PBE+D3(BJ) gives AsSbSTe2 (#160) a crystallographic density D_x of 6.172 g/cm^3, a mean nearest-neighbour distance of 2.803 Å, an a-axis lattice constant of 4.017 Å, a cell length c of 27.95 Å and a ⟨d_NN⟩ (As site, 3-fold coordination) of 2.612 Å.
DFT (LDA) gives CoPtGeSi (#31) a mean atomic volume of 13.6 Å3/atom.